First-principles data

Crystal & Symmetry & System & Theory & Remark & Result \\
\hline
InGaN2 & I-42d & at 600 K & r2SCAN meta-GGA & - & cubic-to-harmonic force ratio in percent at classical thermal displacements 22; 100 × τ_4ph⁻¹/τ_total⁻¹ for heat-carrying modes 10; coherence contribution to lattice thermal conductivity in percent 1 \\
BaCdPF & P4/nmm & - & r2SCAN meta-GGA & - & root-mean-square displacement of Ba along one axis at 298 K 0.099 Å; root-mean-square displacement of Cd along one axis at 298 K 0.106 Å; root-mean-square displacement of P along one axis at 298 K 0.098 Å; root-mean-square displacement of F along one axis at 298 K 0.112 Å \\
Sc2GaF9 & P-3m1 & holes & r2SCAN + spin-orbit coupling & - & Seebeck coefficient α for a doping density of 1e+18/cm³ at 600 K 868 uV/K; Seebeck coefficient α for a doping density of 1e+19/cm³ at 600 K 669 uV/K; Seebeck coefficient α for a doping density of 1e+20/cm³ at 600 K 471 uV/K; Seebeck coefficient α for a doping density of 1e+21/cm³ at 600 K 272 uV/K \\
B20 osmium monosilicide & - & - & r2SCAN + spin-orbit coupling & The undoped crystal's own electrons and holes change the coefficient by 10 μV/K or more up to 10¹⁸ per cm³ at 300 K, up to 10²⁰ at 600 K and up to 10²⁰ at 900 K, and the second set's often at heavier doping and lower temperature too. Those values hang on the gap, and on giving electrons and holes the same relaxation time. HSE06 gives these bands a gap of 0.77 eV & intrinsic carrier concentration at 300 K 4.1e+17 cm⁻³; intrinsic carrier concentration at 600 K 2.3e+19 cm⁻³; intrinsic carrier concentration at 900 K 1.1e+20 cm⁻³ \\
NaLaCdF6 & P3 & - & r2SCAN meta-GGA & - & cell volume per atom 13.1 Å³ per atom \\
Ag₂GeMgSe₄ & I4̄ & evaluated at temperature T = 300 K & r2SCAN+rVV10 & - & cubic-to-harmonic force ratio in percent at classical thermal displacements 23; 100 × τ_4ph⁻¹/τ_total⁻¹ for heat-carrying modes 31; coherence contribution to lattice thermal conductivity in percent 35 \\
Co2P2O7 & P21/c & at 300 K & r2SCAN+U & - & κ_lat (a axis) 1.7 W/mK; b-axis lattice thermal conductivity 1.9 W/mK; lattice thermal conductivity κl in the c direction 1.4 W/mK \\
Se₃Si₂Te & Cm & - & r2SCAN and r2SCAN+rVV10 & - & highest linear electro-optical (Pockels) coefficient 0.94 pm/V; maximum n³r 8.12 pm/V; maximum electro-optic figure of merit n³r/ε (ε along the field) 1.80 pm/V \\